DFT results

According to r²SCAN, As replacing O in HZO (HfZrO4) (space group P-1, No. 2) (an ordered alloy, on the 2i site with 1 Hf + 2 Zr + 1 O neighbours at a mean 2.20 Å) has a shortest As–Zr separation, defect charge -1 of 2.44 Å and an off-centre displacement of the As atom at charge -1 of 0.92 Å.